{"formula": "InGaZnO4 with an amorphous structure", "case": "O atom (bonded to 1 In, 1 Ga and 2 Zn at 1.86 to 2.23 Å), defect-free quenched configuration #5", "xc": "r²SCAN with semicore states", "remark": "such values missed their lab check; a learned potential made the glass", "NQCC C_Q for ¹⁷O [MHz]": -1.91}
{"formula": "amorphous In-Ga-Zn oxide (In:Ga:Zn = 10:1:1)", "case": "O atom (bonded to 3 In and 1 Ga at 1.84 to 2.32 Å) (the higher in coupling of 2 such), defect-free, quenched sample 1", "xc": "HSE06 on r²SCAN geometries", "remark": "such values missed their lab check; a learned potential made the glass", "NQCC C_Q for ¹⁷O [MHz]": -1.89}
{"formula": "amorphous In-Ga-Zn oxide (In:Ga:Zn = 1:4:1)", "case": "O atom (bonded to 3 Ga; 2.63 Å from the defect) at an O vacancy holding one H (charge +1; as H on metal; the missing O was bonded to 3 Ga; nearest metals Ga at 1.8 Å, Ga at 2.0 Å, Ga at 2.1 Å, Ga at 2.8 Å and Ga at 3.4 Å)", "xc": "HSE06 on r²SCAN geometries", "remark": "such values missed their lab check; a learned potential made the glass", "NQCC C_Q for ¹⁷O [MHz]": 6.84}